Simulation summary

Formula, Symmetry, Case, Theory, Remark, Result
PbTiCl6, R3, "sheet, 1 layer", DFT (LDA), -, hole mass (harmonic mean over directions) 1.472 m_e
orthorhombic HfTiZr2O8, No. 21, -, vdW-DF-cx, -, energy of formation -3.61 eV/atom
BiSb3SeTe5, Cm, -, DFT (PBE), -, volume 34.4 Å³/atom
MgTe, Fm-3m, "(001) surface, 17.9 Å film", PBE+D3, -, ionization energy 4.92 eV
NbWSn2S8, Cm, "sheet, 1 layer", PBE+D3(BJ), -, work function 5.91 eV
trigonal Al2Cu, No. 164, "(11-20) surface plane, 7.1 Å thick layer", DFT (PBEsol), doubtful, density of states within about 0.2 eV of the Fermi level 0.494 states/eV per atom
LiLu2Pt, Fm-3m, -, PET-OMAD-S (machine-learned potential), -, volume 19.7 Å³/atom
cubic NiTe2, No. 205, "neutral nickel on the tellurium site, 24-atom supercell", DFT (PBEsol), "doubtful: the moment doesn't fit the electron count, so bands are partly filled on this k-mesh", net spin moment of the cell 0.881 μB; largest spin moment on one atom 0.449 μB
monoclinic Cd2Hg3Se2Te3, No. 8, "(010) surface plane, 6.9 Å thick layer", MACE-MPA-0 (machine-learned potential), -, surface energy 0.15 J/m2
Ag3Zn, C2/m, "(010) surface, 4.3 Å film", DFT (LDA), -, theoretical band gap 0.00 eV
cubic Rb4GeS4, No. 215, -, PET-OMat-S (machine-learned potential), -, volume 33.9 Å³/atom
trigonal ZrPtS2Se2, No. 156, "arsenic atom occupying a sulfur lattice site (next to 3 Zr), site fraction 1/8", r²SCAN+D3(BJ), -, density of states within about 0.4 eV of the Fermi level 0.177 states/eV per atom